At the r2SCAN ΔSCF on r2SCAN+rVV10 geometries level, a C atom (bonded to H and 2 C, and to Zr of the surface; one of 3 alike) of intact adsorbed MgCp2 on bare monoclinic ZrO2(-111) (coverage 0.75 per nm²) (remark: not checked against measurements; partly dissociated, with a bond stretched by over 18%) shows a ΔEB(C 1s) relative to C bound to H, 2 C and Mg in the free Mg(C5H5)2 molecule of -1.02 eV, a ΔEIS(C 1s) vs. C bonded to H, 2 C and Mg in gaseous MgCp2 of 0.36 eV and a final-state relaxation contribution to the C 1s core-level binding-energy shift vs. gaseous MgCp2 (C bonded to H, 2 C and Mg) of -1.38 eV.
At the r2SCAN ΔSCF on r2SCAN+rVV10 geometries level, a C atom (bonded to 3 H and Al) of intact adsorbed AlMe2(OiPr) on clean (110) surface of tungsten (coverage 0.88 per nm²) (remark: not checked against measurements; at best metastable, as a reacted form is lower) shows a ΔBE (C 1s, adsorbate-free surface WF added) vs. C bonded to 3 H and Al in the gas-phase DMAI monomer, AlMe2(OiPr) of -1.27 eV, an initial-state part of the C 1s shift (relative to C bonded to 3 H and Al in gaseous AlMe2(OiPr), after adding the adsorbate-free surface's work function) of 0.73 eV and a final-state (screening) part of the C 1s shift (relative to C bonded to 3 H and Al in gaseous AlMe2(OiPr), after adding the adsorbate-free surface's work function) of -2.00 eV.
At the r2SCAN ΔSCF level, the complex formed by the C self-interstitial and Si-site Sc in 4H-carborundum (4H polytype, charge +1, on the Si site with 4 C at 1.88 to 1.89 Å and the C site with 4 Si at 1.89 Å, atom: C with 1 C at 1.26 Å, 1 Si at 1.82 Å and 1 Sc at 2.23 Å, part of the defect) (remark: such values missed their lab check) shows a C 1s core-level shift with respect to the site-averaged pristine bulk value of 1.53 eV, a C 1s initial-state CLS vs. site-averaged C in the defect-free host of 2.16 eV and a final-state contribution to the C 1s core-level shift relative to the average over C sites in the perfect crystal of -0.63 eV.
At the r2SCAN ΔSCF on r2SCAN+rVV10 geometries level, a C atom (in C6H18HfN3; bonded to 3 H and N; one of 6 alike) of the adsorbed product of the step O-H* + Hf(NMe2)4 → O-Hf(NMe2)3* + HNMe2 on a-HfO2 functionalized with OH at 6.7 groups/nm² (coverage 0.84 per nm²) (remark: not checked against measurements; one small patch, and a learned potential made the glass; the product may have lower forms) shows a C 1s binding-energy shift relative to gas-phase Hf(NMe2)4 (C bonded to 3 H and N), averaged over 8 atoms of this kind of -0.72 eV, an initial-state part of the C 1s shift relative to C bonded to 3 H and N in gaseous Hf(NMe2)4, a mean over 8 such atoms of -0.01 eV and a screening contribution to the C 1s CLS relative to gas-phase TDMAHf (C bonded to 3 H and N, averaged over 8 such atoms) of -0.71 eV.
According to r2SCAN ΔSCF on r2SCAN+rVV10 geometries, a C atom (bonded to 3 H and N; one of 4 alike) of intact adsorbed W(NtBu)2(NMe2)2 on clean (111) surface of iridium (coverage 0.63 per nm²) (remark: not checked against measurements) has a core-level C 1s binding-energy shift (relative to C bonded to 3 H and N in gaseous W(NtBu)2(NMe2)2, after adding the adsorbate-free surface's work function) of -0.43 eV, an initial-state part of the C 1s shift (relative to C bonded to 3 H and N in gaseous W(NtBu)2(NMe2)2, after adding the adsorbate-free surface's work function) of 1.59 eV and a final-state (screening) part of the C 1s shift (relative to C bonded to 3 H and N in gaseous W(NtBu)2(NMe2)2, after adding the adsorbate-free surface's work function) of -2.02 eV.
At the HSE06 ΔSCF on r2SCAN+rVV10 geometries level, a C atom (in C4H10Ga; bonded to 2 H, C and Ga; one of 2 alike) of reacted GaEt3 (split into C4H10Ga (on Ge) and C2H5 (on Si)) on pristine Si0.5Ge0.5(100) with buckled dimers in a p(2×2) arrangement (coverage 0.82 per nm²) (remark: not checked against measurements; one random arrangement of the alloy; other products may be lower) shows a C 1s binding energy shift referenced to C bonded to 2 H, C and Ga in gaseous triethylgallium of -0.72 eV.
At the r2SCAN ΔSCF on HSE06 geometries level, a C atom (bonded to 1 O at 1.46 Å and 3 Si at 1.82 to 1.93 Å; 2.6 Å from the defect's centre; 0.8 Å into the 4H-SiC from the interface) at N on C's site with added H (charge +2; 0.5 Å into the 4H-SiC from the interface) in a stack of SiO2/4H-SiC(11-20) (remark: atoms' shifts narrowly missed their lab check; one small model of the interface) shows a C 1s core-level shift (CLS) referenced to the same atom in the defect-free cell of 1.41 eV.
At the r2SCAN ΔSCF on r2SCAN+rVV10 geometries level, a C atom (bonded to 3 H and N; one of 8 alike) of intact adsorbed Ta(NMe2)5 on bare C54-TiSi2(001) (coverage 0.64 per nm²) (remark: not checked against measurements; the thin slab distorts; the surface is metastable, as it has a lower form; at best metastable, as a reacted form is lower; the hole is probably overscreened in this small cell) shows a C 1s XPS chemical shift vs. C bonded to 3 H and N in gas-phase Ta[N(CH3)2]5 (adsorbate-free surface work function added) of -1.07 eV and a final-state (screening) part of the C 1s shift (relative to C bonded to 3 H and N in gaseous Ta(NMe2)5, after adding the adsorbate-free surface's work function) of -1.91 eV.
At the HSE06 ΔSCF on r2SCAN+rVV10 geometries level, a C atom (in C5H16NSi, which has no bond to the surface; bonded to 3 H and Si; one of 3 alike) of reacted SiMe3(NMe2) (turned into C5H16NSi (with H from the slab, with no bond to the surface)) on zinc-blende ZnS(110), with one H2S for each top Zn, a third of them split into SH and H (coverage 0.82 per nm²) (remark: not checked against measurements; the surface is metastable, as it has a lower form; other products may be lower) shows a C 1s BE shift referenced to C attached to 3 H and one Si in TMSDMA vapor of 0.85 eV.
According to PBEsol ΔSCF on r2SCAN+rVV10 geometries, a C atom (bonded to 2 H and 2 C) of intact adsorbed EtCOOH on bare Ge(100), with buckled dimers (p(2×2)) (coverage 0.78 per nm²) (remark: not checked against measurements; less sure, as electrons probably drifted into a level that the hole pulls down) has a core-level C 1s binding-energy shift (relative to C bonded to 2 H and 2 C in gaseous EtCOOH) of -0.61 eV.
At the PBEsol ΔSCF on r2SCAN geometries level, C on As's site next to Si on Al's site in zinc-blende AlAs (F-43m) (charge 0, atom: C with 1 Si at 1.90 Å and 3 Al at 2.08 Å, part of the defect) (remark: such values missed their lab check; one k-point can split like atoms by about 0.3 eV) shows a C 1s core-level binding energy shift relative to substitutional C on the As site in charge state -1 of 0.91 eV.
At the PBEsol ΔSCF on r2SCAN+rVV10 geometries level, a C atom (in C12H14Hf; bonded to H, 2 C and Hf; one of 8 alike) of the adsorbed product of the step O-Hf(MeCp)2(OMe)* + H → O-Hf(MeCp)2* + MeOH (earlier: Hf(MeCp)2Me(OMe) binds at O-H and loses Me as CH4) on (101) surface of α-cristobalite SiO2 with a single-silanol density of 4.9 nm⁻² (coverage 0.61 per nm²) (remark: not checked against measurements; the product may have lower forms) shows a core-level C 1s binding-energy shift (relative to C bonded to H, 2 C and Hf in gaseous Hf(MeCp)2Me(OMe), a mean over 4 such atoms) of -0.18 eV.
At the RPBE ΔSCF on r2SCAN+rVV10 geometries level, a C atom (in C7H9Ru; bonded to 3 H and C) of the adsorbed product of the step Ru(EtCp)2 → Ru(EtCp)* + EtCp* on bare Ru(0001) (coverage 0.99 per nm²) (remark: not checked against measurements; the product may have lower forms) shows a core-level C 1s binding-energy shift (relative to C bonded to 3 H and C in gaseous Ru(EtCp)2, after adding the adsorbate-free surface's work function) of -0.54 eV.
According to r2SCAN ΔSCF on r2SCAN+rVV10 geometries, a C atom (bonded to 3 H and O; one of 4 alike) of intact adsorbed Hf(OMe)4 on TiN(111) with a complete NH monolayer at the would-be N positions (coverage 1.08 per nm²) (remark: not checked against measurements; an idealized termination; the hole is probably overscreened in this small cell) has a core-level C 1s binding-energy shift (relative to C bonded to 3 H and O in gaseous Hf(OMe)4, after adding the adsorbate-free surface's work function) of -3.26 eV and a final-state (screening) part of the C 1s shift (relative to C bonded to 3 H and O in gaseous Hf(OMe)4, after adding the adsorbate-free surface's work function) of -1.31 eV.
According to HSE06 ΔSCF on r2SCAN+rVV10 geometries, a C atom (bonded to 2 H, N and C; C-N 1.50 Å, C-C 1.52 Å) of intact adsorbed Hf(NEtMe)4 on bare β-Si3N4(0001) (coverage 0.67 per nm²) (remark: not checked against measurements; the surface is metastable, as it has a lower form; partly dissociated, with a bond stretched by over 18%) has an EB(C 1s) − EB(C 1s of C bonded to 2 H, N and C in gas-phase Hf(NEtMe)4) of -0.20 eV.
According to PBEsol ΔSCF on r2SCAN+rVV10 geometries, a C atom (in C5H16NSi, which has no bond to the surface; bonded to 3 H and Si; C-Si 1.86 Å) of reacted SiMe3(NMe2) (turned into C5H16NSi (with H from the slab, with no bond to the surface)) on GaAs(100)-(2×2), ending in As dimers with one H each (coverage 0.78 per nm²) (remark: not checked against measurements; other products may be lower) has a C 1s BE shift referenced to C attached to 3 H and one Si in TMSDMA vapor of 1.05 eV.
According to HSE06 ΔSCF on r2SCAN+rVV10 geometries, a C atom (in C12H33N4Zr; bonded to 3 H and C; C-C 1.51 Å) of reacted Zr(NEtMe)4 (turned into C12H33N4Zr (with H from the slab, on O)) on a-Al2O3 functionalized with OH at 7.2 groups/nm² (coverage 0.45 per nm²) (remark: not checked against measurements; one small patch, and a learned potential made the glass; the surface is metastable, as it has a lower form; other products may be lower) has a C 1s core-level shift (CLS) relative to C bonded to 3 H and C in gas-phase Zr(NEtMe)4 of 0.44 eV.
At the r2SCAN ΔSCF on r2SCAN+rVV10 geometries level, a C atom (in CH3; bonded to 3 H, and to Rh of the surface) of the adsorbed product of the step SiMe3* → SiMe2* + Me* (earlier: SiMe3(NMe2) dissociates at its bond to NMe2) on clean (111) surface of rhodium (coverage 1.01 per nm²) (remark: not checked against measurements; the product may have lower forms) shows a core-level C 1s binding-energy shift (relative to C bonded to 3 H and Si in gaseous SiMe3(NMe2), after adding the adsorbate-free surface's work function) of -1.70 eV, a C 1s BE shift (initial-state only, adsorbate-free surface WF added, vs. C bound to 3 H and Si in TMSDMA gas) of 1.47 eV and a C 1s XPS shift, final-state part (ref. C bonded to 3 H and 1 Si in SiMe3(NMe2) gas, Φ of adsorbate-free surface added) of -3.17 eV.
At the HSE06 ΔSCF on r2SCAN+rVV10 geometries level, a C atom (in CH3; bonded to 3 H, and to O of the surface) of reacted AlMe2(OiPr) (split into C4H10AlO (on Cu and O) and CH3 (on O)) on clean Cu2O(111) surface (coverage 0.81 per nm²) (remark: not checked against measurements; another termination may be more stable; the surface is metastable, as it has a lower form; includes a rearrangement of the slab; other products may be lower; less sure, as electrons probably drifted into a level that the hole pulls down) shows a ΔEB(C 1s) relative to gaseous Me2AlOiPr (reference C bound to 3 H and Al) of 1.85 eV.
According to r2SCAN ΔSCF on r2SCAN+rVV10 geometries, a C atom (bonded to 3 H and C; C-C 1.51 Å; one of 6 alike) of intact adsorbed Ti(OiPr)4 on clean (111) surface of copper (coverage 0.67 per nm²) (remark: not checked against measurements; the hole is probably overscreened in this small cell) has a core-level C 1s binding-energy shift (relative to C bonded to 3 H and C in gaseous Ti(OiPr)4, after adding the adsorbate-free surface's work function) of -0.02 eV and a final-state (screening) part of the C 1s shift (relative to C bonded to 3 H and C in gaseous Ti(OiPr)4, after adding the adsorbate-free surface's work function) of -1.56 eV.
According to r2SCAN ΔSCF on r2SCAN+rVV10 geometries, a C atom (in C4H12NSi; bonded to 3 H and Si; one of 2 alike) of reacted SiMe2(NMe2)2 (split into C4H12NSi (on Ga and O) and C2H6N (on Ga)) on clean β-Ga2O3(010) surface (coverage 0.73 per nm²) (remark: not checked against measurements; the surface is metastable, as it has a lower form; other products may be lower) has a C 1s binding energy shift relative to C bonded to 3 H and one Si in gas-phase SiMe2(NMe2)2 of 0.87 eV, a C 1s core-level shift in the initial-state approximation, referenced to C bonded to 3 H and Si in gaseous Me2Si(NMe2)2 of 1.88 eV and a relaxation part of the C 1s BE shift with respect to C bonded to 3 H and one Si in gas-phase BDMADMS of -1.01 eV.